DFT results

According to r2SCAN+rVV10, a surface Hf atom (bonded to 6 O, and to O of the adsorbate; 2.3 Å below the adsorbate-free surface's top heavy atom; one of 2 alike) beside intact adsorbed butanal on amorphous HfO₂ surface with OH at an areal density of 6.7 nm⁻² (coverage = 0.84/nm2) (remark: one small patch, and a learned potential made the glass; a bond of the surface opens) has a shortest bond length Hf-O of 2.01 Å, a longest bond length Hf-O of 2.34 Å and a bond length Hf-O (to the adsorbate) of 2.30 Å.